Simulation summary

crystal & functional & remark & Ru-C separation at the saddle point for the dissociating bond [Å] & C-O bond length in the transition state (forming bond) [Å] & transition-state imaginary-mode wavenumber with immobile slab atoms, sign dropped [cm-1] & net atomic Bader charges summed over the adsorbate in the transition state [e] & ZPE correction to E_a,fwd [eV] \\
\hline
surface reaction Ru(CH2CHCHCH2)(CO)3(ads) + O(ads) → Ru(CO)3(ads) + CH2CHCHCH2O(ads) on Ru(0001) & rev-vdW-DF2 & the saddle is only one stage's, and another may be higher; a much lower path may exist; DFT didn't follow the whole path & 2.41 & 1.96 & 480 & -1.73 & -0.06 \\